According to DFT-r2SCAN, the point defect Pb_Al in aluminium orthovanadate (AlVO4) (#216) (1 of 8 replaced) (remark: doubtful) has a substitution energy of 6.45 eV.

At the DFT-PBEsol level, Pd substituting for Cu in Hf3Cu2Al7 (C2/m) (1 in 6) shows a substitution energy of -1.52 eV.

According to PET-OMat-S (machine-learned potential), the point defect Nb_Ti in ordered Hf0.5Ti0.5Zn (#123) (1 of 8 replaced) has a substitution energy of 0.54 eV.

According to SOGGA, the point defect Cu_Zn in tetragonal spinel V2ZnO4 (1 of 4 replaced) (remark: not the ground state; doubtful: it includes the strain energy of another functional's geometry) has a substitution energy of 0.98 eV.

According to DFT-PBEsol, the point defect Ag_Nb in lithium niobite (LiNbO2) (#194) (1 of 8 replaced) (remark: doubtful) has a substitution energy of 6.44 eV.

At the DFT-PBEsol level, the point defect Al_Ga (site 2 of 2) in Ga3Sc9O2 (#164) (1 of 6 replaced) shows a substitution energy of 0.38 eV.

According to DFT-r2SCAN, the point defect Sb_Sc in scheelite-type scandium orthovanadate (#88) (1 of 4 replaced) has a substitution energy of 7.05 eV.

At the r2SCAN+D3(BJ) level, the point defect Pt_Ta in 2H-tantalum(IV) selenide (#194) (1 of 8 replaced) (remark: doubtful: the cells may differ in a second way, such as a distortion that only some of them made, so their differences needn't come from the stated change) shows a substitution energy of 1.92 eV.